compound & system & functional & net Hirshfeld charge on the Zr atom [e] & unpaired spin population on zirconium from Hirshfeld analysis \\
\hline
gaseous Zr(OMe)4(OMe2)⁻ & doublet, in loosely held pieces, anion of: (dimethyl ether)tetramethoxozirconium & ωB97X-D3(BJ) & 0.79 & 0.04 \\